Simulation summary

When rhombohedral In₃Ga₃AlSb₇ in R3m is calculated with AM05 (remark: doubtful: it includes the strain energy of another functional's geometry), the ΔHf is -0.09 eV per atom.
We ran LDA (VWN) on trigonal NbMoS₃Se in P3m1 (uniaxial [11-20] strain of +1.5%) and found that its calculated electronic band gap is 0.00 eV.
We ran DFT-PBEsol on hexagonal IrSb in P6₃/mmc (uniaxial [1-100] strain of +3.6%, laterally clamped) and found that its mean nearest-neighbor separation is 2.732 angstrom, its shortest Ir–X distance (X in the first shell) is 2.732 angstrom and its first-shell Ir bond distance (max.) is 2.762 angstrom.
We ran SCAN+rVV10 on Ag2CuPS4 in I-4 and found that its ΔHf is -0.32 eV per atom.
We ran DFT-PBEsol on rhombohedral ordered In₀.₅Al₀.₅P₀.₂₅As₀.₇₅ in R3m and found that its V/N is 24.7 Å^3/atom.
We ran DFT-PBEsol on orthorhombic W₂Mo₂Al₃Pt in Cmm2 and found that its min. optical phonon freq. at Γ (imag. as negative) is -61.36 cm⁻¹.
We ran DFT (r2SCAN) on rhombohedral Ag₃CuS₂ in R-3m and found that its C44 is -1.54 GPa.
When 4H-SnS₂ (+2% (0001) biaxial strain) is calculated with r2SCAN+D3(BJ), the a-axis length is 3.732 angstrom, the lattice parameter c is 11.72 angstrom, the ρ is 4.297 g cm⁻³, the mean nearest-neighbor separation is 2.589 angstrom, the shortest S–X distance (X in the first shell) is 2.589 angstrom and the first-shell S bond distance (max.) is 2.590 angstrom. When unstrained SnS2 (P-3m1) is measured, the density is 4.47 g/cm³. When unstrained SnS2 (berndtite-4H, P63mc) is measured, a = 3.65, c = 11.8 Å.